First-principles data

Within HSE06 on r²SCAN geometries, a Zn atom (bonded to 5 O; 3.38 Å from the defect) at interstitial H (charge -1; as H on metal; nearest metals Ga at 1.7 Å, Zn at 1.7 Å, Zn at 2.8 Å, Ga at 3.1 Å and Zn at 3.2 Å) in non-crystalline InGaZnO₄ (remark: such values missed their lab check; a learned potential made the glass; usually not the lowest form at this charge) is found to have a quadrupole coupling C_Q of ⁶⁷Zn of -8.4 MHz.

Within RPBE, O diffusion along the Σ11 (113)[1-10] symmetric tilt grain boundary in fcc Cu (remark: the same calculation in r2SCAN missed its lab check) is found to have an activation energy including any defect formation (along [1-10]) of 0.59 eV, an activation energy including any defect formation (along [33-2]) of 0.74 eV, an activation energy in the easiest direction minus the bulk's of 0.13 eV and an activation energy in the easiest direction minus the bulk's, plus the segregation energy of -0.44 eV.

The reaction O-H* + HfCpCl3 → O-HfCl3* + CpH (HfCpCl3 = trichloro(cyclopentadienyl)hafnium) on methylated a-SiO₂ slab modeling SiOCH, bearing 2.8 Si-CH₃ groups and 1.4 OH groups per nm² (surface cell area 1.45 nm²) was studied in rev-vdW-DF2//r²SCAN+rVV10 (remark: r2SCAN+rVV10 missed its lab check on barriers; one patch of a glass that a learned potential made; the slab may have a lower form), where its activation barrier (from the adsorbed state) equals 1.07 eV and its transition-state energy (relative to the separated reactants) equals 0.45 eV.

Within r²SCAN+rVV10, the reaction Ru(tmm)(CO)3 → Ru(tmm)(CO)2* + CO* (Ru(tmm)(CO)3 = tricarbonyl(trimethylenemethane)ruthenium) at a full inhibitor layer of trimethoxy(propyl)silane (bound by Si(nPr)(OMe)3 → SiC5H13O2* + CH2O* + ½ H2; 2.0 per nm²), less one molecule per cell, on bare Mo(110) slab (surface cell area 1.54 nm²) (remark: the inhibitors move aside, over an unknown barrier) is found to have a Bader charge of the reacting Ru atom at the transition state of 0.39 e and a Bader charge of the reacting C atom at the transition state of 0.43 e.

The reaction MoO2Cl2 → MoO2Cl* + Cl* at a full inhibitor layer of aniline (bound by aniline → C6H6N* + ½ H2; 1.9 per nm²), less one molecule per cell, on bare Ru(0001) slab (1.57 nm² periodic slab, gas held at 10 Pa) was studied in transition-state theory on optB88-vdW//r²SCAN+rVV10 (remark: not checked against measurements; an upper limit; with estimated vibrations), where its log10 of the reaction probability per collision (400 °C) equals 0.0.

The etch step (*N)2(*NH)SiF + CH2F2(g) → (*N)2SiF2 + *NH(CH2F) (CH2F2 breaking the Si-N back bond (to *NH)) on β-Si3N4(0001) with 6.0 NH2 and 6.0 NH per nm² (1.50 nm² cell) was studied in r²SCAN+rVV10 (remark: not checked against measurements), where its adsorption energy before reaction (negative if bound) equals -0.29 eV.

Within PW6B95-D3(BJ)//ωB97X-D3(BJ), the gas-phase protolysis CoCp2 + CH3OH → Co(CH3O)Cp + CpH (remark: the same calculation in ωB97M-V missed its lab check on activation energies; the saddle lies below the separated products) is found to have an activation enthalpy at 298 K (from separated reactants, quartet path) of 80.9 kJ/mol.

One impact of a neutral 5 eV H atom on Si(100)-(2×1), with one F on each dimer atom (incident along the normal, on a line that passes 1.31 Å from Si 2.5 Å below the top and 0.63 Å from Si 3.9 Å below the top, slab at 0 K, depths below the host's highest atom, negative above it) was studied in r²SCAN molecular dynamics (remark: one trajectory, not a mean), where its depth of the projectile (at 0.3 fs) equals -3.48 Å, its depth of the projectile (at 2.3 fs) equals -2.85 Å, its depth of the projectile (at 4.4 fs) equals -2.22 Å, its depth of the projectile (at 6.4 fs) equals -1.59 Å, its depth of the projectile (at 8.5 fs) equals -0.96 Å and its depth of the projectile (at 10.5 fs) equals -0.33 Å.

a neutral Be atom interacting with a neutral Ne atom in vacuum (pair energy minus the sum of the isolated-atom energies, lowest state found) was studied in scalar-relativistic MP2 (remark: not checked against measurements), where its interaction energy (0.6 Å apart) equals 82.26 eV, its interaction energy (0.7 Å apart) equals 46.40 eV, its interaction energy (0.8 Å apart) equals 26.48 eV, its interaction energy (0.9 Å apart) equals 15.44 eV, its interaction energy (1 Å apart) equals 9.290 eV and its interaction energy (1.1 Å apart) equals 5.851 eV.

Taᵢ in zinc-blende SiGe in F-43m, #216 (ordered phase of the alloy, lowest-energy point on the hopping path) was studied in DFT (r2SCAN) (remark: not checked against measurements), where its isotropic principal value of the elastic dipole (positive if it expands the crystal) (charge +1, Fermi level at the valence band top) equals 6.3 eV.

Within r²SCAN+rVV10, ZrCp(NMe2)3 adsorbed on bare C54-TiSi2(001) (molecularly adsorbed at 0.64 per nm²) (remark: the thin slab distorts; the surface is metastable, as it has a lower form; at best metastable, as a reacted form is lower in r2SCAN+rVV10) is found to have a shortest bond from adsorbate Zr to surface Si of 2.78 Å, a shortest bond from adsorbate N to surface Ti of 2.21 Å, a largest change in Zr-N bond length on adsorption of 0.273 Å, a largest change in Zr-C bond length on adsorption of 0.146 Å and a largest change in C-N bond length on adsorption of 0.035 Å.

Within DD-RSH-CAM, Bi on Si's site in 4H-SiC in P63mc (on the 2b site with 4 C neighbours at a mean 1.89 Å) is found to have a distance from the Bi atom to its nearest neighbour, C (charge +1) of 2.12 Å and a displacement of the Bi atom from the lattice site (charge +1) of 0.00 Å.